In₄PAs₂Sb (P-4m2) | HSE06 | calculated electronic band gap 0.34 eV